Within r2SCAN-D4/SMD//B3LYP-D4 with no outer waters, the aqueous conversion of [Fe(C2H7NO)(H2O)4]²⁺ (octahedral, quintet, ligand bound by 1 alcohol OH and 1 amine N, protonated at coordinated alcohol O) to [Fe(C2H7NO)(H2O)5]²⁺ (octahedral, quintet, ligand bound by 1 amine N, protonated at alcohol O) (balanced by liquid water; ligand, in any protonation state: ethanolamine) (remark: not checked against measurements) is found to have a standard Gibbs energy change (ΔG°, 25 °C) of 11.5 kJ mol⁻¹.